Crystal	Space group	Functional	Electronic DOS in a window of about ±0.4 eV centered on the Fermi energy [states/eV per atom]
HfZrTiN3	P3m1, #156	PBEsol	0.350